| formula | system | method | lowest Wiberg bond order from Cd to the ligand's O | highest Wiberg bond order from Cd to the ligand's O | lowest Wiberg index between cadmium and an aqua ligand | maximum Cd–OH₂ Wiberg bond index |
|---|---|---|---|---|---|---|
| [Cd(NO3)2(H2O)4] in aqueous solution | pentagonal bipyramidal, singlet, ligand bound by 3 O; ligand, in any protonation state: nitrate | ωB97M-V/SMD//B3LYP-D4 with no outer waters | 0.06 | 0.08 | 0.10 | 0.11 |
| aqueous [Cd(HO2)3(H2O)2]⁻ | distorted trigonal bipyramidal, singlet, ligand bound by 3 O, protonated at O ×3; ligand, in any protonation state: peroxide | ωB97M-V/SMD//B3LYP-D4 with no outer waters | 0.17 | 0.19 | 0.07 | 0.08 |